First-principles data

Calculations on monoclinic BBa₂GaK₂O₆ (Cm) with SevenNet-0 (machine-learned potential) (remark: doubtful: the cell and its end members may not have kept one structure) yield a formation energy referenced to the C2/m phases of KBaBO₃ and KBaGaO₃ of 25.29 meV per atom.